DFT results

Calculations on SiGe (F-43m) with In replacing 0.926% of the Si atoms (2.2×10²⁰ cm⁻³) (ordered alloy, periodic dopants in charge state q = 0, undoped lattice parameters from r2SCAN, w/o SOC) with LAK on r2SCAN geometries (remark: not checked against measurements) yield a Fermi level below the valence band edge (undoped host with as many holes in rigid bands) of 0.134 eV and a density of states at the Fermi level (undoped host with as many holes in rigid bands) of 2.5e+21 per eV per cm³. With LAK on r2SCAN geometries, we obtain for heavily doped Si (Fd-3m) with Al substituting for 0.463% of the host atoms (2.3×10²⁰ cm⁻³) (periodic dopants in charge state q = 0, undoped lattice parameters from r2SCAN, w/o SOC) (remark: not checked against measurements) a Fermi level below the valence band edge (undoped host with as many holes in jellium) of 0.117 eV.